We ran HSE06 hybrid DFT on SiGe (P6_3mc) (+0.5% (10-10) biaxial strain) and found that its cell volume per atom is 21.5 Å^3/atom.
When AuMn3N (P-4m2) is calculated with MACE-MPA-0 (machine-learned potential) (remark: doubtful), the cell volume per atom is 12.5 Å^3/atom.
We ran PET-OMAD-S (machine-learned potential) on GaZn2Rh6Hf3 (Immm) (P = 10 GPa) and found that its cell volume per atom is 14.2 Å^3/atom.
We ran HSE06 hybrid DFT on Al2P (P-3m1) and found that its cell volume per atom is 16.8 Å^3/atom.
We ran r2SCAN meta-GGA on InAuBa2O4 (P4/mmm) and found that its cell volume per atom is 18.5 Å^3/atom.
We ran DFT-LDA on La3ZnN (P4/mmm) and found that its cell volume per atom is 22.7 Å^3/atom.
When Ba4O3 (P-43m) is calculated with r²SCAN+D3(BJ), the cell volume per atom is 31.4 Å^3/atom.
When MgHfRh4Zn2 (P4/mmm) is calculated with DFT (PBEsol), the cell volume per atom is 14.3 Å^3/atom.